DFT results

According to TPSSh, InAlGa6Sb8 (Pm, monoclinic) (dopant pair: middle) has a calculated widest gap in the density of states around EF of 0.644 eV and a calculated HOMO-LUMO energy gap ΔEHL of 0.644 eV.
At the optPBE-vdW level, InAl4As4Sb (Cm, monoclinic) shows a harmonic average of the effective mass of holes over crystal directions of 0.190 m_0.
At the MACE-MPA-0 (machine-learned potential) level, a neutral Al antisite on the Sb site (site 2 of 5) in Ga5AlPSb5 (P1, triclinic) (pure-element reservoirs, 24-atom supercell) shows an E_f of 1.05 eV.
At the DFT-r2SCAN level, K2TlPO4(100) surface (Imm2, orthorhombic) (8.5 Å thick film) shows an electron affinity (EA) of 2.72 eV.
According to DFT (LDA), In3Se2S2(110) surface (C2/m, monoclinic) (11.1 Å thick film) has an electron work function of 5.29 eV.
According to DFT-r2SCAN, gray antimony (Sb) has a unit cell dimension a of 4.342 Å and a c-axis lattice parameter of 11.61 Å. Experiment gives it a = 4.3, c = 11.252 Å (A7, alpha-arsenic type).
According to DFT-HSE06, the (010) surface of Sc2HfPd3Ge3 (Amm2) (11.6 Å film) has an electron work function of 3.58 eV.
At the TASK level, MgAgCu(100) surface (P4/nmm, tetragonal) (7.6 Å thick film) shows a calculated band gap of 0.00 eV.
According to DFT-r2SCAN, a Bi atom occupying a Te lattice site in stannite Cu2CdGeTe4 (dopant: Bi, 12.5%) has a unit cell dimension a of 6.170 Å, a c-axis lattice parameter of 12.14 Å, an average distance from the dopant site to its 4 nearest neighbors of 2.705 Å and a lattice volume change on a per-atom basis of 0.780 %.
According to SevenNet-0 (machine-learned potential), AuAg2Sn4(001) surface (C2/m, monoclinic) (11.0 Å thick film) has a surface energy per unit area of 0.45 J/m².
According to N12, the (110) surface of CoPd2Al3 (P4/mmm) (8.2 Å film) (remark: doubtful: it includes the strain energy of another functional's geometry) has a surface energy per unit area of 1.79 J/m².
According to DFT-r2SCAN, Ti6VRh5 (C2/m, monoclinic) has a unit cell dimension a of 4.324 Å, a b of 12.96 Å and a c-axis lattice parameter of 6.261 Å.